Calculated properties

We ran RPBE//rev-vdW-DF2 on Al–N(CH₃)₂ bond cleavage in Al(N(CH₃)₂)(Cp)* to give Al(Cp)* and N(CH₃)₂* on the Al/Ir-terminated (110) surface of IrAl (remark: the barrier may be far too high, as the path may not begin at the reactant's lowest pose) and found that its barrier height from the adsorbed reactant to the transition state is 0.95 eV.
When an O atom (bonded to 2 In and 1 Ga; 3.16 Å from the defect) at an O vacancy holding two H (charge +2; as one H on metal and a hydroxyl; the missing O was bonded to 1 In, 1 Ga and 1 Zn; nearest metals Zn at 1.9 Å, Ga at 2.0 Å, In at 2.5 Å, Ga at 2.7 Å and Ga at 3.1 Å) in InGaZnO₄ in the amorphous state is calculated with LAK on r²SCAN geometries (remark: such values missed their lab check; a learned potential made the glass), the ¹⁷O QCC (C_Q) is 5.14 MHz.
When an O atom (bonded to 2 In and 1 Zn; 3.53 Å from the defect) at interstitial H (charge +1; as a hydroxyl; nearest metals In at 2.6 Å, Zn at 2.7 Å, In at 2.7 Å, In at 2.7 Å and In at 2.8 Å) in amorphous mixed oxide of indium, gallium and zinc in the atomic proportions 2:1:2 is calculated with HSE06 on r²SCAN geometries (remark: such values missed their lab check; a learned potential made the glass), the ¹⁷O QCC (C_Q) is 5.16 MHz.
When the third transition state in the aqueous cleavage of the Si-N bond of Si(NH2)2(OH)-NHSiH3 (a cluster model of silicon nitride) by acid hydrolysis with H3O⁺ (3 further explicit waters, etchant at 1 mol/L, associative path; at this point: Si-O forms) is calculated with B3LYP-D4/C-PCM, the Si-N bond distance (bond to the leaving group) is 1.744 Å, the magnitude of the imaginary wavenumber is 97 cm-1, the interatomic distance r(Si-O) for the developing bond is 2.413 Å and the angle between the forming bond and the leaving-group bond is 170 °.